tetragonal LaCu2Zn2 (I4/mmm, no. 139)
functional: DFT-HSE06
E_form: -0.24 eV atom⁻¹

tetragonal Mg4RhAu (P4/mmm, no. 123), keeping the Mg4RhCu lattice
functional: DFT-HSE06
theoretical band gap: 0.00 eV

cubic PbTiF6 (Fm-3m, no. 225)
functional: DFT-HSE06
V/N: 20.3 Å³ per atom

rhombohedral Ge7Si3 (R3m, no. 160), biaxial ε∥ = +0.8%, (11-20) plane
functional: optB86b-vdW
theoretical band gap: 0.31 eV